Simulation summary

r2SCAN on r2SCAN+rVV10 geometries run on hydrogenated amorphous silicon-carbon alloy (a-SiC:H) with 42 at.% H (model composition Si40C44H60), reaction Si-H + CH3OH → Si-OCH3 + H2 of one molecule with one Si-H bond, lowest value found among bonds of this type (remark: the same calculation in r2SCAN+rVV10 missed its lab check on reaction energies; the glass is a bond-switching model) finished: E(reacted glass) + E(gas-phase by-product) − E(pristine glass) − E(gas-phase reactant) = -0.78 eV
RPBE ΔSCF on r2SCAN+rVV10 geometries run on bare Cu(111) surface, C atom (bonded to H, 2 C and La; one of 15 alike) of intact adsorbed LaCp3, adsorbed at a surface density of 1.14 × 10¹⁴ per cm² (remark: not checked against measurements; at best metastable, as a reacted form is lower) finished: core-level C 1s binding-energy shift (relative to C bonded to H, 2 C and La in gaseous LaCp3, after adding the adsorbate-free surface's work function) = -1.43 eV
HSE06 on r2SCAN geometries run on amorphous indium zinc oxide with an atomic In:Zn ratio of 1:5, O atom (bonded to 4 Zn; 2.89 Å from the defect) at an O vacancy (charge +2; the missing O was bonded to 4 Zn; nearest metals Zn at 1.9 Å, Zn at 1.9 Å, Zn at 2.1 Å, Zn at 2.3 Å and Zn at 3.4 Å) (remark: such values missed their lab check; a learned potential made the glass; includes a lasting rearrangement of the glass) finished: NQCC C_Q for ¹⁷O = -2.47 MHz
r2SCAN+rVV10 run on H:Si(001)-2×1, band of the bend of SiH bonded to three Si (4 modes per cell) at the reacting site after the step H* + H* → H2(g) (with one atom from each of two neighbouring top atoms that aren't dimerised (SiH-H and SiH-H); each site atom also has an outer H), cell area 2.4 nm² (remark: not checked against measurements; the product may have lower forms) finished: IR intensity per cell with the field normal to the surface = 0.4 km/mol
ωB97M-V//ωB97X-D3(BJ) run on post-reaction complex of the gas-phase protolysis RuClF4 + HCl → RuCl2F3 + HF, spin quartet (remark: not checked against measurements) finished: 298 K enthalpy referenced to the isolated reactants = -80.3 kJ mol⁻¹
PBEsol run on cubic NiSi2 (Fm-3m, cubic), Ti_i-V_Ni associate, in a hole beside the vacant site (remark: not checked against measurements; the real crystal may never be dilute in its defects) finished: formation energy relative to the Ti_Ni substitution = -0.50 eV, formation energy above that of the most favorable Ti site, at the Ni-rich extreme where the formation energy of a native defect falls to zero = 1.27 eV, formation energy above that of the most favorable Ti site, at the Si-rich extreme where the formation energy of a native defect falls to zero = 0.00 eV, formation energy relative to the most stable Ti site, at the midpoint of the chemical potential range = 0.56 eV
rev-vdW-DF2 run on solid Fe2(C4H14NSi2)4 (C4H14NSi2 has SMILES C[SiH](C)[N-][SiH](C)C), molecular crystal, space group P-1, Z = 1 in the primitive cell (remark: this method missed its lab check on differences between like compounds; melting and decomposition are ignored; this method overstates metal-organics' vapor pressures, on average over tenfold; the crystal's bond lengths may be wrong, to judge by measurements; this functional's sublimation energies depend on the pseudopotentials) finished: log10 of the vapor pressure in Pa at 25 °C = -9.0, log10 of the vapor pressure in Pa at 150 °C = -0.4, log10 of the vapor pressure in Pa at 200 °C = 1.7, log10 of the vapor pressure in Pa at 250 °C = 3.5, temperature for a sublimation pressure of 1 Torr = 484 K
PBE0-D3(BJ)//ωB97X-D3(BJ) run on gas-phase HfCl4 + SiHCl → Hf(SiHCl2)Cl3 insertion intermediate, multiplicity 1, old and new bonds coexisting, off-pathway (remark: not checked against measurements) finished: 298 K enthalpy referenced to the isolated reactants = -108.6 kJ mol⁻¹
PBEsol on r2SCAN geometries run on tetragonal MoSi2 (I4/mmm, tetragonal), Sb dissolved, chemical potentials bounded by the elemental phases or spontaneous vacancy formation, competing compounds not considered (remark: the same calculation in r2SCAN missed its lab check; may not be converged with the cell's size; this route is in doubt) finished: equilibrium activation energy for diffusion by the Si vacancy mechanism, relative to its most stable site (Mo-rich limit) = 1.77 eV, activation energy for Si-vacancy-mediated diffusion at equilibrium under Si-rich conditions, referenced to the most stable site = 2.67 eV
r²SCAN run on hexagonal MoP (P-6m2, hexagonal), migration of the Si interstitial finished: QTAIM charge of Si in the ground-state configuration = 1.16 e, magnetic moment of the silicon atom in the minimum-energy configuration = 0 μB, ground-state relaxation volume = 14.0 Å³, shortest Si-P distance in the lowest-energy state = 2.14 Å, shortest Si-Mo distance in the lowest-energy state = 2.48 Å
r2SCAN on r2SCAN+rVV10 geometries run on bare monoclinic-phase ZrO2 (-111) substrate, surface Zr atom (bonded to 6 O, and to F of the adsorbate; 0.9 Å below the adsorbate-free surface's top heavy atom; one of 3 alike) beside reacted SF4 (split into F3S (on O and Zr) and F (on Zr)), adsorbed at a surface density of 0.75 × 10¹⁴ per cm² (remark: other products may be lower) finished: ground-state q_Bader(Zr) = 2.64 e, Bader charge of Zr with the core hole (hole charge included) = 2.70 e, initial-state Zr 3d5/2 CLS range over like atoms (max − min) = 0.26 eV
r²SCAN run on amorphous indium gallium oxide with an atomic In:Ga ratio of 1:1, In atom (bonded to 5 O; 3.78 Å from the defect) at interstitial H (charge +1; as a hydroxyl; nearest metals Ga at 2.5 Å, In at 2.6 Å, In at 2.9 Å, Ga at 3.1 Å and Ga at 3.2 Å) (remark: not checked against measurements; a learned potential made the glass; without the cell's charged background, about 0.2 eV higher per unit of positive charge; with the core hole its sign may differ) finished: In 1s binding energy shift in the initial-state approximation, relative to the In mean in the pristine film = 0.22 eV, In 1s BE shift (initial state only, same atom, defective minus pristine) = 0.02 eV
r2SCAN-D4//ωB97X-D3(BJ) run on gas-phase WBr5 + GeH4 ligand-exchange product complex before dissociation into WHBr4 and GeH3Br, calculated as a doublet (remark: not checked against measurements; strong spin-orbit coupling is left out) finished: 298 K enthalpy referenced to the isolated reactants = -7.1 kJ mol⁻¹
r²SCAN run on InGaZnO4 (R3m) with Sc on 11.1% of the In sites (1.4×10²¹ cm⁻³), crystal with Ga and Zn in separate layers, periodic array of neutral dopants, at the undoped r2SCAN lattice, no spin-orbit coupling (remark: the same calculation in HSE06 missed its lab check) finished: theoretical doped-minus-undoped band gap difference using the host-like band edges = 0.128 eV
HSE06 on r2SCAN geometries run on amorphous indium zinc oxide with an atomic In:Zn ratio of 1:1, In atom (bonded to 6 O at 2.14 to 2.37 Å), non-defective cell, melt-quench realization 6 (remark: such values missed their lab check, which had only other elements; a learned potential made the glass) finished: quadrupole coupling constant C_Q of ¹¹⁵In = -116 MHz
PBEsol on HSE06 geometries run on hexagonal La2O3 (P-3m1, trigonal), Sn_La, charge -2, spin 1/2, about C1 symmetry, nucleus: La with 7 O at 2.32 to 2.81 Å, 4.03 Å from the atom with the most spin, mean of 2 alike (remark: this charge is never the stable one; the isotropic part lacks core polarization) finished: ¹³⁹La Fermi contact hyperfine coupling = 19.0 MHz, ¹³⁹La dipolar hyperfine term A_dip (A∥ = A_iso + 2A_dip) = 2.47 MHz
transition-state theory on PBEsol run on single Zr adatom at a type-A step edge (square microfacet) of Pt(111) (remark: the same calculation in r2SCAN+rVV10 missed its lab check on barriers; the adatom is metastable, as it's lower once it enters or rearranges the surface) finished: on-terrace surface-diffusion hopping rate per path at 25 °C = 3.8e+09 s⁻¹, on-terrace surface-diffusion hopping rate per path at 100 °C = 1.5e+10 s⁻¹, on-terrace surface-diffusion hopping rate per path at 250 °C = 6.7e+10 s⁻¹
HSE06+D3(BJ) run on V_O defect in the vicinity of the interface between a-Al2O3 and the (001) surface of SnO, z = 2.6 Å into a-Al2O3 (z = 0 at interface 2), bonding neighbors: 3 Al (remark: one site in one model; a lower structure may be missing; this method missed its lab check) finished: +2/0 trap level above the SnO valence band edge = 0.12 eV, E_C − E_t (+2/0, SnO) = 0.12 eV, thermodynamic charge-state transition energy (+2/0) measured from the valence band top of amorphous Al2O3 = 3.49 eV, (+2/0) charge transition level below the CBM of amorphous Al2O3 = 1.95 eV
HSE06 on r2SCAN+rVV10 geometries run on tetragonal (P42/nmc) ZrO2 co-doped with 3.12 at.% Sr and 6.25 at.% Ta (cation basis), zero stress, one Zr29Ta2SrO64 special quasirandom structure (SQS) (remark: not checked against measurements) finished: theoretical band gap (counting any defect levels) = 5.49 eV
harmonic transition-state theory on rev-vdW-DF2 run on reaction Ru(C2H5)Cp(CO)2* → Ru(C2H4)Cp(CO)2* + H* on Ru(0001) precovered with 10.1 O per nm², surface cell area 1.59 nm² (remark: this method missed its lab check on clean surfaces' barriers; may be too fast, as any rise to the separated fragments isn't counted) finished: log10(k_1/s⁻¹), forward step, T = 200 °C = 6.9, log10(k_1/s⁻¹), forward step, T = 300 °C = 8.3, log10(k_1/s⁻¹), forward step, T = 400 °C = 9.3
r²SCAN run on cubic Al (Fm-3m, cubic), Br at a vacancy trap site, bromine uptake from HBr with H2 evolution, at a site bordered by 12 Al, counting the cost of creating the vacancy (remark: not checked against measurements) finished: dissolution energy neglecting zero-point vibrations = 2.77 eV, solution energy E_sol including zero-point energy = 2.76 eV
RPBE//r2SCAN+rVV10 run on H-covered InP(001)-2×2, neutral B atom on In's site, one H on each dimer, 1.39 nm² cell (remark: r2SCAN+rVV10 missed its lab check) finished: segregation energy from the tenth atomic layer to the second atomic layer (negative if favourable) = -0.34 eV, segregation energy from the tenth atomic layer to the fourth atomic layer (negative if favourable) = -0.63 eV, segregation energy from the tenth atomic layer to the sixth atomic layer (negative if favourable) = -0.03 eV, segregation energy from the tenth atomic layer to the eighth atomic layer (negative if favourable) = -0.14 eV
r2SCAN+rVV10 on rev-vdW-DF2 geometries run on clean nickel (111) surface, ordered monolayer of the carboxylic acid C12H24O2 (R-COOH → RCOO* + ½ H2, R = undecyl) (remark: this kind of calculation missed its lab check) finished: grafting density giving the lowest per-molecule energy (of 3.85, 4.81 and 5.5) = 4.81 molecules/nm²
HSE06 on r2SCAN+rVV10 geometries run on polar orthorhombic ZrO2 (S.G. 29, Pca21), 3.12% O site vacancies, uncompensated, biaxially strained (-2%) (111) film, Zr32O62 cell, single-domain polarization reversal passing through the tetragonal phase (remark: not checked against measurements) finished: polarization reversal barrier = 30.8 meV per formula unit
r²SCAN run on alpha-Al2O3 (R-3c), C on Al's site next to Ca on Al's site, charge -3, C1 symmetry, local vibrational mode: the only one found about its light atoms (remark: its lab check passed, but had no case like this) finished: wave number within the harmonic approximation = 1070 cm-1, harmonic vibrational wavenumber after ¹²C → ¹³C isotopic substitution of the defect's C = 1047 cm-1, harmonic vibrational frequency with ¹⁸O substituted for ¹⁶O at an O site 1.41 Å from the defect C atom = 1050 cm-1
HSE06 run on 4H-SiC, Ge_Si-Mg_Si associate, hk configuration on Si sites, total magnetic moment 1 μ_B for q = -1 and 0 μ_B for q = -2 (remark: the pair isn't bound at some charges; from an extrapolated curve; such barriers missed their lab check, and real ones can be far lower) finished: classical hole capture barrier at charge -2 from the configuration coordinate diagram = 0.74 eV
r2SCAN on HSE06 geometries run on monoclinic HfO2, Sc_Hf-V_O associate, charge 0, spin 1/2, on the O site with 3 Hf at a mean 2.08 Å, about C1 symmetry, nucleus: O with 3 Hf at 2.05 to 2.11 Å, 2.11 Å from the atom with the most spin (remark: the sign means little, as η is near 1) finished: quadrupolar coupling constant χ of oxygen-17 = -1.27 MHz
HSE06 on r2SCAN geometries run on amorphous In-Ga-Zn oxide (In:Ga:Zn = 2:1:3), O atom (bonded to 2 In, 1 Ga and 1 Zn; 2.82 Å from the defect) at an O vacancy (charge 0; the missing O was bonded to 3 In; nearest metals In at 1.9 Å, In at 2.0 Å, In at 2.6 Å, Ga at 2.7 Å and Ga at 3.2 Å) (remark: such values missed their lab check; a learned potential made the glass) finished: NQCC C_Q for ¹⁷O = 1.50 MHz
HSE06 run on bixbyite In2O3, Mg_In-Si_In associate, charge +1, spin 1/2, on the In site with 6 O at a mean 2.18 Å and the In site with 6 O at a mean 2.19 Å, about C1 symmetry, nucleus: Si with 4 O at 1.66 to 1.70 Å, part of the defect, 2.81 Å from the atom with the most spin (remark: a lower, rearranged state exists; the isotropic part lacks core polarization) finished: isotropic hyperfine interaction with the ²⁹Si nucleus = 3.29 MHz, anisotropic ²⁹Si hyperfine constant b (A∥ = a + 2b) = -0.40 MHz
PBEsol run on bare GaN(10-10), band of the rock of CH3 bonded to N (mixed with the antisymmetric deformation of CH3 bonded to N; the highest in wavenumber of 3 such; 4 modes per cell) at the reacting site after the step Hf(NMe2)4 → Hf(NMe2)3* + NMe2*, 1.0 nm² cell (remark: not checked against measurements; the product may have lower forms; rough, from few k-points) finished: absolute IR intensity A per cell (E ∥ surface, both directions summed) = 11 km/mol
LDA run on polar orthorhombic (Pca21) ZrO2 with Y on 6.25% of the cation sites and Mo on 3.12% of the cation sites, stress-free, one quasi-random Zr29Y2MoO64 cell (remark: not checked against measurements) finished: bulk modulus (Voigt–Reuss–Hill average) = 214 GPa, shear modulus (Voigt–Reuss–Hill average) = 105 GPa
HSE06 ΔSCF run on SiO2/4H-SiC(11-20), Si atom (bonded to 2 O at 1.64 Å, 1 C at 2.01 Å and 1 Si at 2.48 Å; 1.6 Å from the defect's centre; 1.3 Å into the amorphous SiO2 from the interface) at an O vacancy (charge 0; 1.7 Å into the amorphous SiO2 from the interface) in a stack (remark: atoms' shifts narrowly missed their lab check; one small model of the interface; the frozen core made Si's shifts 12% too large in test molecules; includes this model's interface dipole) finished: ΔBE(Si 2p) vs. the interior average of defect-free 4H-SiC = 1.17 eV